Calculated properties

According to r2SCAN+D3(BJ), trigonal ordered Ga<sub>0.75</sub>Al<sub>0.25</sub>Te<sub>0.125</sub>Se<sub>0.875</sub> [P3m1] (biaxial ε<sub>∥</sub> = -0.5%, (10-10) plane) has a volume per atom of 25.1 Å³ per atom.
At the r2SCANh level, monoclinic La<sub>2</sub>YLuO<sub>6</sub> [Pm] shows a theoretical minimum direct band gap of 5.425 eV.
When unstrained YCuO2 (phase not stated) is measured, the optical gap is 3.5 eV. According to GW (G₀W₀@PBE), delafossite YCuO2 [R-3m] (+1% uniaxial strain along [0001]) has a theoretical electronic band gap of 3.75 eV.
According to rigid-ion Morse (force field), rhombohedral ordered ZnSn<sub>0.5</sub>Si<sub>0.5</sub>O<sub>3</sub> [R3] has a second-order elastic constant C<sub>44</sub> of 41.55 GPa and a Voigt-Reuss-Hill Poisson ratio ν<sub>VRH</sub> of 0.313.
At the DFT (LDA) level, orthorhombic ordered Zr<sub>0.75</sub>Ti<sub>0.25</sub>Se<sub>2</sub> [Pmm2] shows an average electron effective mass of 5.07 mₑ.
According to MACE-MPA-0 (machine-learned potential), orthorhombic ordered Mg<sub>0.4</sub>Zn<sub>0.6</sub>O [Imm2] has a volume per atom of 12.3 Å³ per atom.
At the r2SCAN+D3(BJ) level, C [Fd-3m] (-1.5% uniaxial strain along [110], other dimensions held) shows a strain energy per atom of 4.950 meV per atom and a uniaxial stress (+ tensile, − compressive) of -19.17 GPa.
According to PET-MAD-S 1.6 (machine-learned potential), δ′-dititanium nitride [I4<sub>1</sub>/amd] (under biaxial strain of +1.5% in the (001) plane, other dimensions fixed) has a strain energy per atom of 7.982 meV per atom and an average in-plane stress (σ<sub>xx</sub> + σ<sub>yy</sub>)/2 (tensile > 0) of 6.544 GPa.